Calculated properties

the tetragonal (P42/nmc) phase of ZrO₂ doped with Ba on 6.25% of cation sites, with 3.12% of the O sites vacant for charge compensation (coherent with the (001) plane of the polar phase at -2% biaxial strain, in its own most stable orientation, one SQS supercell (Zr₃₀Ba₂O₆₂)) was studied in r2SCAN+rVV10 (remark: this method missed its lab check; the tetragonal cell is distorted, and is tetragonal only on average), where its mean static relative permittivity at constant strain equals 35.2, its static ε_r normal to the film (constant strain, C_4 axis along the film normal) equals 25.1, its smallest principal component of the clamped static dielectric tensor equals 25.0, its ε_2^S (static, ε_1^S ≤ ε_2^S ≤ ε_3^S, principal values) equals 36.6 and its largest principal static relative permittivity ε^S equals 44.0.